Calculated properties

Calculations on Mo on Al's site in CuAl2 in I4/mcm with RPBE (remark: not checked against measurements) yield a defect formation energy relative to the lowest-energy Mo site at the Cu-rich limit where a native defect becomes spontaneous of 0.00 eV, a defect formation energy relative to the lowest-energy Mo site at the Al-rich limit where a native defect becomes spontaneous of 0.40 eV and an E_f − E_f,min for Mo sites at mid-range chemical potentials of 0.00 eV.